Calculated properties

Calculations on a sheet of GeSb2Se2Te2 (+2.4% biaxial strain in its plane) with HSE06@PBE yield a calculated min. direct gap of 0.926 eV.

Calculations on monoclinic CoZnO2 in No. 8 with revPBE (remark: doubtful) yield an average DOS within approximately ±0.4 eV of the Fermi level of 0.177 states/eV per atom.

With GGA-PBEsol, we obtain for rhombohedral Mg2TiSiO6 in No. 146 (+3% uniaxial deformation along [0001], cell otherwise fixed) (remark: doubtful: it includes the strain energy of another functional's geometry) a strain energy E_s of 13.46 meV/atom.

With GGA-PBE, we obtain for orthorhombic Pb4Mn4PAs3 in No. 25 a net spin moment of 0.0 μB per atom.

Calculations on Ca3NiReSe7 in I4mm with GGA-PBEsol yield an average DOS within approximately ±0.4 eV of the Fermi level of 0.557 states/eV per atom.

Calculations on CaPbPI in Pmm2 with PBE+D3(BJ) yield a lowest optical-branch frequency at the BZ center (negative for an imaginary mode) of -33.81 cm⁻¹.

With GGA-PBEsol, we obtain for hexagonal MgZn in No. 194 (ε_biax = +2% in the (0001) plane) a perpendicular strain ε_⊥ along the (0001) normal of -1.860 %.

Calculations on LiZn in R-3m (at 6 GPa) with AM05 yield a calculated bandgap energy of 0.0 eV.